[r2SCAN meta-GGA] amorphous In-Zn oxide (In:Zn = 1:5), O atom (bonded to 1 In and 3 Zn; 3.43 Å from the defect) at an O vacancy with one H 2.2 Å away (charge -1; as H on metal; the missing O was bonded to 4 Zn; the metals nearest to the vacant site are Zn at 1.6 Å, Zn at 1.6 Å, Zn at 1.9 Å, Zn at 2.3 Å and Zn at 3.4 Å) (remark: not checked against measurements; a learned potential made the glass; it may ionize in a larger cell; metals trap two of the electrons, and in HSE06 such forms are almost never as stable as charge +1; without the cell's charged background, about 0.2 eV higher per unit of positive charge; with the core hole its sign may differ): O 1s binding energy shift without final-state effects, relative to the O average in the defect-free film = 0.28 eV, change in the atom's initial-state O 1s binding energy on introducing the defect = -0.07 eV
[optB88-vdW//rev-vdW-DF2] the reaction CH3CH(CH2)CH3* → CH3C(CH2)CH3* + H* on Al/Cu-terminated θ-CuAl2(101) (remark: the same calculation in rev-vdW-DF2 missed its lab check): reaction barrier measured from the adsorbed reactant = 1.07 eV
[r2SCAN meta-GGA] amorphous 1:2:1 indium-gallium-zinc oxide, O atom (neighbours Ga at 1.80 Å (which has 4 O), Ga at 1.83 Å (4 O), Zn at 1.94 Å (4 O)), defect-free quenched configuration #5 (remark: not checked against measurements; a learned potential made the glass): O 1s binding energy shift without final-state effects, relative to the O average in the defect-free film = 0.00 eV
[HSE06 hybrid DFT] aluminum vacancy near the Al2O3/Al0.25Ga0.75N(0001) interface, Al0.25Ga0.75N side of interface 1, the Ga-face (0001) of Al0.25Ga0.75N facing Al2O3, 0.8 Å in, 3 N and 1 O neighbours (remark: one site in one model; shallow levels aren't counted; the defect moves or rebonds away from this site; includes a wider rearrangement of the stack): equilibrium trap charge state with the Fermi level at E_v of Al0.25Ga0.75N = 4 e, q (E_F at Al0.25Ga0.75N CBM) = -3 e
[r2SCAN meta-GGA] amorphous 1:4:1 indium-gallium-zinc oxide, O atom (bonded to 1 In and 2 Ga; 3.48 Å from the defect) at an O vacancy (charge 0; the missing O was bonded to 1 In, 1 Ga and 2 Zn; nearest metals Zn at 1.7 Å, In at 1.7 Å, Zn at 1.8 Å, Ga at 2.4 Å and Ga at 3.6 Å) (remark: such values missed their lab check; a learned potential made the glass): electric quadrupole coupling constant C_Q of the O-17 nucleus = 5.35 MHz, electric-field-gradient (EFG) asymmetry η = 0.30
[r2SCAN+rVV10 with HSE06 band edges] rhombohedral Bi2Se3 in R-3m, C on Bi's site (remark: this method missed its lab check): max. stable charge state q = 1 e, lowest stable charge state q = 0.00 e
[rev-vdW-DF2] W_Si in TiSi(210) (Si/Ti-terminated, site depth 0.7 Å), axes b < c < a: vertical position of W above the clean surface's outermost atoms = -0.58 Å, displacement Δr of W from its nominal lattice site = 0.09 Å, shortest d(W–Ti) = 2.50 Å, shortest d(W–Si) = 2.51 Å, net charge on tungsten (Bader partitioning) = -0.99 e, maximum displacement of the host atoms = 0.16 Å
[r2SCAN meta-GGA] Rh in Fm-3m, (111) cleavage through a layer of substitutional V on Rh sites, Γ_V = 4.0 nm⁻² (1 per 4 primitive 2D cells), cell charge q = 0, cleaved between atomic planes spaced by 2.19 Å (remark: not checked against measurements; r2SCAN probably overstates the clean faces' magnetism): Griffith work of fracture after relaxation (both fracture surfaces together) = 4.81 J m-2
[rev-vdW-DF2] CH3OH* → CH3* + OH* on CO/Ir(111) (CO precoverage = 7.8 nm⁻²), lateral cell area: 1.03 nm² (remark: the layer rearranges into a higher form than its reference, and a lower one may exist; a lower path, on which other bonds change too, may exist): C-O separation at the saddle point for the dissociating bond = 2.26 Å, magnitude of the imaginary frequency at the transition state in the rigid-slab approximation = 471 cm^-1, net adsorbate charge at the transition state from Bader analysis = -0.16 e, zero-point vibrational energy correction to the forward reaction barrier = -0.13 eV
[RPBE//r2SCAN+rVV10] hydroxylated α-Al2O3(0001) with 5.1 terminal and 5.1 bridging OH per nm², reaction O-H* + MgCp2 → O-Mg(C5H5)* + CpH (first ligand exchange), lateral cell size 1.37 nm² (remark: r2SCAN+rVV10 missed its lab check on barriers; other bonds change too; the path ends above the lowest product, and the step's own rise may be far lower): overall barrier height including desorption, max(E_j − E_i) over all states i and later states j = 1.45 eV
[r2SCAN meta-GGA] amorphous In-Ga-Zn oxide (In:Ga:Zn = 4:2:3), O atom (bonded to 3 In and 1 Ga; 3.36 Å from the defect) at an O vacancy holding one H (charge -1; as H on metal; the missing O was bonded to 2 In and 2 Zn; nearest metals In at 1.7 Å, In at 2.1 Å, Zn at 2.3 Å, Zn at 2.3 Å and In at 3.2 Å) (remark: such values missed their lab check; a learned potential made the glass; metals trap two of the electrons, and in HSE06 such forms are almost never as stable as charge +1): electric quadrupole coupling constant C_Q of the O-17 nucleus = 2.27 MHz, electric-field-gradient (EFG) asymmetry η = 0.47
[PBEsol on r2SCAN geometries] AlOs in Pm-3m, vacancy-mediated migration of Ga, Al-site species + V_Al pair, chemical-potential range cut off by elemental precipitation or spontaneous vacancies, stability against other compounds not imposed (remark: the same calculation in r2SCAN missed its lab check; an upper bound; diffusion in real samples may be far faster): Q with thermal equilibrium vacancies (Os-rich limit) = 5.99 eV, Q with thermal equilibrium vacancies (Al-rich limit) = 6.69 eV
[PBE0-D3(BJ)/SMD//B3LYP-D4 with 12 explicit outer waters] reaction [Ta(C2H3O2)(OH)5]⁻(aq) ⇌ [TaO(C2H3O2)(OH)4]²⁻(aq) + H⁺(aq), ligand, in any protonation state: acetate (remark: the same calculation in ωB97M-V/SMD missed its lab check; the method's mean absolute error on like measurements is 2.2 log units): pKa (25 °C) = 7.2
[harmonic transition-state theory on RPBE//rev-vdW-DF2] dissociation of Ta(CH3O)5(NH2)* into Ta(CH3O)5(NH)* and H* on N-terminated ε-TaN(10-11): log10(k_1/s⁻¹), forward step, T = 200 °C = 1.4, log10(k_1/s⁻¹), forward step, T = 300 °C = 3.4, log10(k_1/s⁻¹), forward step, T = 400 °C = 4.9, log10 k_b (s⁻¹ per site, unit coverages) at 300 °C = -14.3
[harmonic transition-state theory on r2SCAN+rVV10//rev-vdW-DF2] the reaction CH3CH(CH3)OH* → CH3CH(CH3)O* + H* on Ru(0001) precovered with 5.9 Cl per nm², 1.02 nm² cell (remark: the same calculation in rev-vdW-DF2 missed its lab check on clean surfaces' barriers; may be too fast, as any rise to the separated fragments isn't counted): log10(k_1/s⁻¹), forward step, T = 200 °C = 3.0, log10(k_1/s⁻¹), forward step, T = 300 °C = 4.7, log10(k_1/s⁻¹), forward step, T = 400 °C = 5.9
[harmonic transition-state theory on r2SCAN+rVV10//rev-vdW-DF2] surface step TaBr5* + H* → TaBr4* + HBr* on the Si-terminated TaSi2(10-12) surface carrying 13.8 preadsorbed H per nm², lateral cell area: 1.53 nm² (remark: the same calculation in rev-vdW-DF2 missed its lab check on clean surfaces' barriers; it may split as it lands; the surface itself rearranges; the barrier may be too high, as the path starts above the reactants' lowest state; the layer rearranges into a higher form than its reference, and a lower one may exist; may be too fast, as any rise to the separated fragments isn't counted): log10 of the forward reaction rate per site in s⁻¹ at unit coverages and 200 °C = -2.7, log10 of the forward reaction rate per site in s⁻¹ at unit coverages and 300 °C = 0.2, log10 of the forward reaction rate per site in s⁻¹ at unit coverages and 400 °C = 2.2